According to rev-vdW-DF2, adsorbed Rh(CH3C(O)CHC(CH2)O)(CO)2 on the (111) surface of rhodium has a longest Rh-C bond length within the adsorbate of 2.03 Å.